When Ta4InSnC2 (space group No. 187) is calculated with r²SCAN, the L* value is 74, the CIE 1976 a* coordinate is 2, the CIE b* is 2 and the colour coordinate C* (CIELAB) is 3.

We ran r²SCAN on Pd8P (space group I4/mmm) and found that its L* value is 86, its CIE 1976 a* coordinate is 0.00, its CIE b* is 5 and its colour coordinate C* (CIELAB) is 5.

We ran r²SCAN on HfTi2Bi (space group No. 123) and found that its L* value is 78, its CIE 1976 a* coordinate is 0.00, its CIE b* is 4 and its colour coordinate C* (CIELAB) is 4.

We ran r2SCAN+rVV10 on BiCuIn4Se8 (space group No. 160) and found that its L* value is 65, its CIE 1976 a* coordinate is 0.00, its CIE b* is -2 and its colour coordinate C* (CIELAB) is 2.

We ran r²SCAN on Y2Pd4ZnGa3 (space group No. 115) and found that its L* value is 82, its CIE 1976 a* coordinate is 0.00, its CIE b* is 21 and its colour coordinate C* (CIELAB) is 21.

When Au4InSn12 (space group No. 204) is calculated with r²SCAN, the L* value is 87, the CIE 1976 a* coordinate is 0.00, the CIE b* is -2 and the colour coordinate C* (CIELAB) is 2.

When Sc4Sb2N (space group No. 139) is calculated with r²SCAN, the L* value is 62, the CIE 1976 a* coordinate is -1, the CIE b* is -4 and the colour coordinate C* (CIELAB) is 4.

When Ca2Ir2Al (space group No. 15) is calculated with r²SCAN, the L* value is 72, the CIE 1976 a* coordinate is 1, the CIE b* is 1 and the colour coordinate C* (CIELAB) is 1.

We ran r²SCAN on BaCaMg2Pd (space group P4/mmm) and found that its L* value is 75, its CIE 1976 a* coordinate is 1, its CIE b* is 4 and its colour coordinate C* (CIELAB) is 4.

When Ca9In4N (space group No. 87) is calculated with r²SCAN, the L* value is 73, the CIE 1976 a* coordinate is 6, the CIE b* is 4 and the colour coordinate C* (CIELAB) is 7.

When Pt9Cu2Ag (space group No. 123) is calculated with r²SCAN, the L* value is 88, the CIE 1976 a* coordinate is -1, the CIE b* is 3 and the colour coordinate C* (CIELAB) is 4.

We ran r²SCAN on Zr2BiP (space group No. 194) and found that its L* value is 74, its CIE 1976 a* coordinate is 0.00, its CIE b* is 2 and its colour coordinate C* (CIELAB) is 2.

When La5Si2B8 (space group No. 127) is calculated with r²SCAN, the L* value is 73, the CIE 1976 a* coordinate is -6, the CIE b* is 6 and the colour coordinate C* (CIELAB) is 9.

We ran r²SCAN on Mg3Au4Al2 (space group C2/m) and found that its L* value is 87, its CIE 1976 a* coordinate is 2, its CIE b* is -2 and its colour coordinate C* (CIELAB) is 2.

When YTiP2 (space group No. 166) is calculated with r²SCAN, the L* value is 69, the CIE 1976 a* coordinate is 1, the CIE b* is -3 and the colour coordinate C* (CIELAB) is 3.

We ran r²SCAN on Ca2MgAu4Al3 (space group No. 115) and found that its L* value is 88, its CIE 1976 a* coordinate is 0.00, its CIE b* is 1 and its colour coordinate C* (CIELAB) is 1.